crystal & expt. & functional & remark & result \\
\hline
ZrIr2 on Cd2SeTe(001) & - & DFT (r2SCAN) & - & interface energy 1.06 J/m² \\
tetragonal Zr$_3$Te(110) deposited on tetragonal SnO(001) & - & r2SCAN+rVV10 & this method failed a lab check: work of separation & work of separation 1.95 J/m² \\
tetragonal AlInP$_2$(100) [zincblende (110)] covered by cubic GaAs(110), fit 3 & the interface of GaAs with In0.5Al0.5P: valence band offset = 0.62 eV (GaAs's edge is the higher), conduction band offset = 0.31 eV (In0.5Al0.5P's edge is the higher) & r2SCAN+rVV10 & this method missed its lab check & valence offset (film less substrate) 0.57 eV; conduction offset (film less substrate) -0.31 eV \\
body-centered cubic Mo(110) contact to B3 AlSb(110) & - & r2SCAN+rVV10 with HSE06 band edges & this method failed a lab check: a barrier's change between two metals on one substrate & electron barrier 0.69 eV; hole barrier 0.87 eV \\